Calculations on electrons as charge carriers in sibirskite (CaBO3H) with HSE06 + spin-orbit coupling yield a S (300 K, doping 1e+18 cm⁻³) of -409 uV/K, a S (300 K, doping 1e+19 cm⁻³) of -218 uV/K and a S (300 K, doping 1e+20 cm⁻³) of -70 uV/K.

Calculations on GaLaOS2 (Pca21) with r2SCAN (remark: signs depend on the cell's orientation) yield a linear electrooptic coefficient r33 (ionic term) of 0.14 pm/V, a linear electrooptic coefficient r42 (ionic term) of -0.42 pm/V, a linear electrooptic coefficient r23 (ionic term) of -0.23 pm/V, a linear electrooptic coefficient r13 (ionic term) of -0.22 pm/V and a linear electrooptic coefficient r51 (ionic term) of -0.15 pm/V.

With r2SCAN+rVV10, we obtain for NdRbS2 (R-3m) (T = 300 K) a κL ∥ a (within one 100 nm grain) of 3.3 W/m·K, a lattice thermal conductivity along the b axis within a single 100 nm grain of 3.3 W/m·K and a lattice contribution to the thermal conductivity along c within one grain of size 100 nm of 1.7 W/m·K.

Calculations on ordered Zr0.75Ti0.25N (R-3m) with r2SCAN yield a F_vib including zero-point energy at 50 K of 63 meV/atom, a F_vib including zero-point energy at 100 K of 62 meV/atom, a F_vib including zero-point energy at 200 K of 54 meV/atom, a F_vib including zero-point energy at 298 K of 39 meV/atom, a F_vib including zero-point energy at 600 K of -46 meV/atom and a F_vib including zero-point energy at 1000 K of -214 meV/atom.

Calculations on Tl2Mn(H2P2O7)2·2H2O (P-1) with r2SCAN+U yield a F_vib including zero-point energy at 50 K of 140 meV/atom, a F_vib including zero-point energy at 100 K of 138 meV/atom, a F_vib including zero-point energy at 200 K of 128 meV/atom, a F_vib including zero-point energy at 298 K of 112 meV/atom, a F_vib including zero-point energy at 600 K of 37 meV/atom and a F_vib including zero-point energy at 1000 K of -107 meV/atom.

Calculations on Cd2Ge2AsP3 (C2) with HSE06 + spin-orbit coupling yield an undoped Seebeck coefficient α at 900 K (scattering rate ∝ DOS) of -744 uV/K.

With r2SCAN+U, we obtain for CrScCu2O4 (P-3m1) (T = 300 K) a κL ∥ a (within one 100 nm grain) of 15 W/m·K, a lattice thermal conductivity along the b axis within a single 100 nm grain of 15 W/m·K and a lattice contribution to the thermal conductivity along c within one grain of size 100 nm of 19 W/m·K.

With r2SCAN, we obtain for CuPd3Sr2Ge4 (P-4m2) a plasma frequency of 4.9 eV, a r.m.s. band velocity at the Fermi level of 0.60 ×10⁶ m/s, an electron–phonon coupling-weighted log-average phonon energy ħω_log of 9.6 meV, a coupling-weighted RMS phonon energy of 13 meV, a λ⟨(ħω)²⟩ of 120 meV² and a λ-weighted median phonon energy of 8.7 meV.